DFT results

We ran HSE06 on thorium germanate in I4_1/a, #88 and found that its net spin moment is 0.00 μB per atom.
When Cs3TiS3 in Cmce, #64 is calculated with r2SCAN, the net spin moment is 0.00 μB per atom.
When Sb4As2Te3 in P-3m1, #164 is calculated with r2SCAN+D4, the net spin moment is 0.00 μB per atom.
When Sr3SnO in P63/mmc is calculated with HSE06, the net spin moment is 0.00 μB per atom.
We ran r2SCAN on NbCu3Pb10 in I4/m and found that its net spin moment is 0.00 μB per atom.
When atokite (Pd3Sn) is calculated with r2SCAN, the net spin moment is 0.00 μB per atom.
We ran r2SCAN+rVV10 on Ag2HgGeTeS3 in Cm, #8 and found that its net spin moment is 0.00 μB per atom.
We ran r2SCAN on Zr9N10 in P63/mmc and found that its net spin moment is 0.00 μB per atom.